We ran vdW-DF2 on a (100)-oriented surface of monoclinic PbSnO3 (C2/m, #12) (12.6 Å thick) and found that its IP is 6.9 eV.
When a (001)-oriented surface of monoclinic NiVO4 (C2/m, #12) (12.0 Å thick) is calculated with DFT-r2SCAN, the surface energy σ is 0.4 J m-2.